Simulation summary

r²SCAN shifted to the HSE06 gap predicts that RhTl2F6 (P-3m1) has a refractive index perpendicular to the c axis at 589 nm of 2.05 and a refractive index nc at 589 nm of 2.09. r²SCAN shifted to the HSE06 gap predicts that SnCdLi2S4 (Pmn21) has a na(589 nm) of 2.27, a refractive index for 589 nm light polarised parallel to the b-axis of 2.26 and a refractive index nc at 589 nm of 2.28. r²SCAN shifted to the HSE06 gap gives RhRbF4 (I4/mcm) a refractive index perpendicular to the c axis at 589 nm of 1.84 and a refractive index nc at 589 nm of 1.67. r²SCAN+U+rVV10 shifted to the HSE06 gap gives NiO2 (R-3m) a refractive index perpendicular to the c axis at 589 nm of 3.41 and a refractive index nc at 589 nm of 2.55. r²SCAN shifted to the HSE06 gap gives RbCuC2O6 (R-3) a refractive index perpendicular to the c axis at 589 nm of 4.85 and a refractive index nc at 589 nm of 2.80. r²SCAN+rVV10 shifted to the HSE06 gap gives C12H13NO3RuSi (P-1) a n (λ = 589 nm, E at 32° to a) of 1.80, a real part of the refractive index at 589 nm with the electric field 52° off the b axis of 1.89 and a refractive index (589 nm, 37° from c) of 1.96. r²SCAN shifted to the HSE06 gap gives Na2Sr(CO3)2 (R-3) a refractive index perpendicular to the c axis at 589 nm of 1.61 and a refractive index nc at 589 nm of 1.47. r²SCAN shifted to the HSE06 gap predicts that Sr2LaSbO6 (P21/c) has a refractive index at 589 nm approximately along c* of 1.90, a refractive index for 589 nm light polarised parallel to the b-axis of 1.92 and a n (λ = 589 nm, E at 9° to a) of 1.92.